{"formula": "BaBiSe2F", "sg": "P4/nmm, no. 129", "xc": "r²SCAN", "onset of strong absorption (10 per μm) [eV]": 1.155, "reflectance at 589 nm [%]": 49.43, "refractive index at 589 nm": 3.346, "extinction coefficient at 589 nm": 2.753, "refractive index at 193 nm": 1.648, "extinction coefficient at 193 nm": 1.278}
{"formula": "GeCl2Br2", "sg": "C2/c, no. 15", "case": "pressure: 1.5 GPa", "xc": "rev-vdW-DF2", "volume [Å³ per atom]": 27.4}
{"formula": "KAuCl4", "sg": "C2/c", "xc": "r²SCAN", "hole mass (harmonic mean over directions) [m_e]": 2.402}
{"formula": "Sc3TiO", "sg": "Pm-3m, no. 221", "xc": "PBEsol+DMFT", "remark": "not the ground state", "largest lasting moment of a d shell in the paramagnet [μB]": 1.064, "largest instantaneous moment of a d shell [μB]": 1.921, "mass enhancement of the quasiparticles": 1.503}